1. C6H6F8O6 [C2/c], at 1 GPa: rVV10 electron band mass 3.01 m₀
2. O2BrF [Cc, #9]: r²SCAN+D3(BJ) (remark: doubtful) electron band mass 1.61 m₀
3. C16H10HgN4O2 [P-1, #2], at 1 GPa: HSE06+D3(BJ) electron band mass 0.80 m₀
4. Mg2La3AlO8 [Amm2, #38]: LAK electron band mass 0.69 m₀
5. NbIrPb [F-43m, #216]: DFT (LDA) electron band mass 0.23 m₀
6. In2B2N3As [Imm2, #44]: HLE16 (remark: doubtful: the gap is so narrow that the bands may be inverted) electron band mass 0.16 m₀
7. BeMg3SeTe3 [Amm2, #38]: TASK electron band mass 0.37 m₀
8. Li2CsICl2 [I-42m, #121]: DFT-r2SCAN electron band mass 0.43 m₀